First-principles data

At the DD-PBE0 on HSE06 geometries level, B on N's site in h-BN (P63/mmc) (at the measured lattice, charge +1, spin 1/2, about C1 symmetry, nucleus: B with 2 N at 1.41 to 1.44 Å and 1 B at 1.71 Å, 1.71 Å from the atom with the most spin) (remark: the state is in doubt) shows an a_iso(¹¹B) of 79.1 MHz, a ¹¹B anisotropic hyperfine constant b (A∥ = a + 2b) of 13.2 MHz, a ¹¹B quadrupolar coupling constant CQ of 4.01 MHz and a spin density integrated over the atom's Voronoi cell of 0.135 electrons.